{"compound": "Ge(111) with a single hydrogen atom chemisorbed on each first-layer germanium atom", "system": "etch step (*Ge)GeHCl2 → *GeH + GeCl2(g) (GeCl2 leaving), 1.25 nm² surface cell", "method": "r²SCAN+rVV10", "remark": "its k-points omit Γ, so the gap may be too wide", "position of the slab's highest filled level prior to reaction, with the vacuum level set to zero [eV]": -5.13, "energy of the lowest unoccupied state of the initial slab, referenced to vacuum [eV]": -3.64, "vacuum-referenced energy of the slab's highest occupied state after reaction and desorption of any volatile product [eV]": -4.69}
{"compound": "α-cristobalite SiO2(101) with 4.9 single silanols per nm²", "system": "reaction O-AlH2(NMe3)* + NH3 → O-AlH(NH2)(NMe3)* + H2 (co-reactant's ligand exchange; following O-H* + AlH3(NMe3) → O-AlH2(NMe3)* + H2; the grafted Al is bonded to one O of the surface), 1.63 nm² cell", "method": "r²SCAN+rVV10", "ε_HOMO of the starting slab relative to the vacuum level [eV]": -6.73, "E_LUMO of the slab vs. vacuum (before the step) [eV]": -0.96, "Δμ_⊥ per cell (TS minus unreacted surface, positive toward vacuum) [e Å]": 0.25}
{"compound": "hydroxylated α-Al₂O₃(0001) surface bearing 15.3 bridging OH per nm²", "system": "reaction O-AlMeCl* + H2O2 → O-AlCl(OMe)* + H2O (oxidant's insertion; following O-H* + AlMe2Cl → O-AlMeCl* + CH4; the grafted Al is bonded to one O and two OH of the surface), 1.37 nm² supercell", "method": "r²SCAN+rVV10", "ε_HOMO of the starting slab relative to the vacuum level [eV]": -6.27, "E_LUMO of the slab vs. vacuum (before the step) [eV]": -1.31, "vacuum-referenced highest occupied level of the reacted slab once any volatile product has desorbed [eV]": -6.29, "lowest unoccupied eigenvalue of the final-state slab (E_vac = 0, any gas-phase product removed) [eV]": -1.14}
{"compound": "β-Si₃N₄(0001) (NH₂: 6.0/nm², NH: 6.0/nm²)", "system": "reaction N-AlMeCl* + N2H4 → N-AlCl(NHNH2)* + CH4 (co-reactant's ligand exchange; following N-H* + AlMe2Cl → N-AlMeCl* + CH4; the grafted Al is bonded to one N and two NH2 of the surface), 1.50 nm² supercell", "method": "r²SCAN+rVV10", "vacuum-referenced highest occupied level of the reacted slab once any volatile product has desorbed [eV]": -4.56, "lowest unoccupied eigenvalue of the final-state slab (E_vac = 0, any gas-phase product removed) [eV]": -0.73, "change in outward dipole moment per cell from the pre-reaction to the post-reaction surface (any gaseous product removed) [e Å]": 0.23}
{"compound": "Si(100)-2×1 fully terminated by H–Si–Si–H dimers", "system": "reaction Si-H* + SiH2(NHtBu)2 → Si-NHtBu* + SiH3(NHtBu) (ligand's swap with surface hydrogen), 1.18 nm² supercell", "method": "r²SCAN+rVV10", "remark": "its k-points omit Γ, so the gap may be too wide", "ε_HOMO of the starting slab relative to the vacuum level [eV]": -5.26, "E_LUMO of the slab vs. vacuum (before the step) [eV]": -3.56, "vacuum-referenced highest occupied level of the reacted slab once any volatile product has desorbed [eV]": -4.79}